First-principles data

the (101) Br2Cl4K2Mn surface (No. 139) (5.7 Å thick film) was studied in r²SCAN+rVV10, where its ionization potential equals 6.75 eV.

Within SG4, the (100) As3Ga2In surface (No. 5) (12.3 Å thick film) is found to have an electron affinity of 3.95 eV.